DFT results

GGA-PBEsol gives rhombohedral BePb$_{4}$SSe$_{4}$ (No. 160) a hole mass (harmonic mean over directions) of 0.540 m_e. GGA-PBEsol predicts that tetragonal CaLa$_{2}$Cd$_{3}$ intermetallic (No. 123) has a lowest optical phonon at the zone centre (negative if imaginary) of 58.14 cm⁻¹. r2SCAN meta-GGA predicts that tetragonal IrRuGe$_{4}$ (iridium ruthenium germanide) (No. 123) has a lowest optical phonon at the zone centre (negative if imaginary) of 80.36 cm⁻¹. TASK gives hexagonal H (No. 194) (at 1 GPa) a calculated band gap of 11.1 eV. As measured, H2 (solid, P63/mmc) has an optical gap of 10.9 eV (electronic excitation threshold at zero pressure).